Simulation summary

Crystal, Space group, Functional, Result
AuLuSi, P6_3/mmc, GGA-PBEsol, Voigt–Reuss–Hill shear modulus 54.08 GPa; aggregate Young's modulus Y (VRH) 139.9 GPa; elastic constant C11 237.9 GPa; elastic constant C12 110.1 GPa; elastic constant C13 74.54 GPa; elastic constant C33 113.0 GPa
ScPSe, I4/mmm, PET-OMat-S (machine-learned potential), Voigt–Reuss–Hill shear modulus 50.52 GPa; aggregate Young's modulus Y (VRH) 124.8 GPa; elastic constant C11 175.9 GPa; elastic constant C12 51.62 GPa; elastic constant C13 55.98 GPa; elastic constant C33 79.73 GPa
Y4Se3STe2, C2, SevenNet-l3i5 (machine-learned potential), Voigt–Reuss–Hill shear modulus 18.11 GPa; aggregate Young's modulus Y (VRH) 46.78 GPa; highest Gamma-point phonon wavenumber of the calculated cell 244.5 cm⁻¹; ΔH_mix relative to Y2Se2Te (Immm) and Y2S2Te (Immm) 3.598 meV/atom; Poisson's ratio from the Hill-averaged bulk and shear moduli 0.291; polycrystalline longitudinal sound velocity 3.677 km s⁻¹
RhRu6Ti, Fm-3m, PET-OMat-S (machine-learned potential), Voigt–Reuss–Hill shear modulus 124.8 GPa; aggregate Young's modulus Y (VRH) 322.2 GPa; elastic constant C11 359.4 GPa; elastic constant C12 204.3 GPa; elastic constant C44 171.8 GPa; Poisson's ratio from the Hill-averaged bulk and shear moduli 0.290